Computed values

compound	space group	theory	lowest zone-center optical phonon frequency (negative if imaginary) [cm-1]
MgSi₂O₅	Cmcm	r2SCAN meta-GGA	156.8
Sc₄TiVNi₆	C2/m	HSE06 hybrid DFT	33.44